PBEsol on rescaled r2SCAN geometries run on AlN (space group P63mc), cleavage through a sheet of interstitial Fe in the (10-10) plane, wurtzite structure, 1.62 Fe per nm² or 1 per 4 primitive cells of the plane, neutral cell, cut between atomic planes 1.79 Å apart, with Al and N outermost on both sides (remark: not checked against measurements; may depend on the slab's thickness) finished: change in relaxed cleavage energy per iron atom (energy of segregation from the crystal to the cleaved surface, negative means embrittlement) = -3.56 eV, relative change in relaxed work of separation with respect to the pure crystal = -19.6 %, energy per unit cross-sectional area to cleave into two relaxed surfaces = 3.77 J m-2